{"formula": "La2Y3LuO9", "sg": "#156", "xc": "PBEsol", "hole mass (harmonic mean over directions) [m_e]": 6.447}
{"formula": "Ca3VN3", "sg": "#63", "xc": "evGW0@r2SCAN", "calculated band gap [eV]": 1.41}
{"formula": "B2PAs", "sg": "I-42d", "case": "+1.6% uniaxial strain along [001], other dimensions held", "xc": "r²SCAN", "electron effective mass [m_e]": 0.29}
{"formula": "brownmillerite Sr2In2O5", "sg": "#46", "case": "+1.6% (100) biaxial strain", "xc": "r²SCAN", "remark": "doubtful", "hole mass (harmonic mean over directions) [m_e]": 0.783}
{"formula": "SiGe", "sg": "P63mc", "xc": "GFN1-xTB (tight binding)", "elastic constant C44 [GPa]": 33.19, "Poisson's ratio (Hill average)": 0.282, "Vickers hardness (empirical estimate) [GPa]": 5.874, "longitudinal speed of sound in a polycrystal [km/s]": 5.954, "transverse speed of sound in a polycrystal [km/s]": 3.281, "elastic Debye temperature [K]": 382.0}
{"formula": "Zr2Mo3WO16", "sg": "P1", "case": "+0.5% biaxial strain in the (001) plane", "xc": "HSE06", "calculated band gap [eV]": 4.43}
{"formula": "Ti3TaIn2C2", "sg": "#156", "xc": "PET-MAD-S 1.6 (machine-learned potential)", "volume [Å³/atom]": 15.1}
{"formula": "open-framework Si (Si24)", "sg": "Cmcm", "case": "+1.6% uniaxial strain along [001], other dimensions held", "experiment": "unstrained Si (phase not stated): hole mass 0.16 m_e (smallest effective mass)", "xc": "PBEsol", "hole mass (harmonic mean over directions) [m_e]": 0.292, "energy relative to the unstrained cell [meV/atom]": 2.342, "uniaxial stress, positive in tension [GPa]": 2.170}
{"formula": "ordered TaSi2.5Ge1.5C2", "sg": "#160", "case": "at a pressure of 1 GPa", "xc": "r²SCAN", "density [g/cm³]": 6.279, "mean distance to the nearest neighbour [Å]": 2.074, "mean distance from the Ta site to its first shell of neighbours [Å]": 2.087}
{"formula": "Fe2Pd3Pt2Ni", "sg": "#25", "xc": "EAM (force field)", "volume [Å³/atom]": 13.5}
{"formula": "Fe2PtPd3Ir2", "sg": "#47", "xc": "PBEsol", "lattice constant a [Å]": 3.823, "lattice constant b [Å]": 3.850, "lattice constant c [Å]": 7.525, "density [g/cm³]": 15.15, "mean distance to the nearest neighbour [Å]": 2.681}
{"formula": "Mn2B", "sg": "I4/mcm", "case": "-1.5% uniaxial strain along [100]", "xc": "LDA", "density of states within about 0.2 eV of the Fermi level [states/eV per atom]": 0.831}
{"formula": "C12H18Cd2Cl4N6Te2", "sg": "P-1", "xc": "B1WC", "calculated smallest direct gap [eV]": 2.935}
{"formula": "MnFe3", "sg": "#166", "case": "uniaxial ε_[0001] = +2.4%, ε_⊥ = 0", "xc": "PBEsol", "mean distance to the nearest neighbour [Å]": 2.418, "shortest distance from Fe to its first shell of neighbours [Å]": 2.418, "longest distance from Fe to its first shell of neighbours [Å]": 2.447}
{"formula": "Mg2Mn2S3Se", "sg": "R3m", "case": "on the lattice of Mg2Cd2S3Se", "xc": "PBEsol", "magnetic moment [μB/atom]": 1.25}
{"formula": "CoPdAs", "sg": "#216", "xc": "HSE06", "calculated band gap [eV]": 0.00}
{"formula": "C12H16ZnN2S8", "sg": "#12", "xc": "r2SCAN+D3(BJ)", "volume [Å³/atom]": 13.2}
{"formula": "H4CuO2Cl2", "sg": "Pmna", "xc": "TASK", "magnetic moment [μB/atom]": 0.11}
{"formula": "Hf3V2Se9Te", "sg": "P3m1", "xc": "r²SCAN", "magnetic moment [μB/atom]": 0.15}
{"formula": "Ba2ZnAsBi", "sg": "#11", "case": "-2% (010) biaxial strain", "xc": "HSE06", "longest distance from Bi to its first shell of neighbours [Å]": 2.801, "strain normal to the (010) plane [%]": 1.010}
{"formula": "Y2RePt3Si4", "sg": "#115", "xc": "HSE06", "bulk modulus [GPa]": 177}
{"formula": "V2CoNiSi2", "sg": "P-4m2", "xc": "revTPSS", "density of states within about 0.2 eV of the Fermi level [states/eV per atom]": 0.876, "largest spin moment on one atom [μB]": 0.374}
{"formula": "BaNpO3", "sg": "Pm-3m", "xc": "TM", "formation energy [eV/atom]": -3.04}
{"formula": "Pb2Te3", "sg": "#1", "xc": "PBEsol", "electron effective mass [m_e]": 0.15}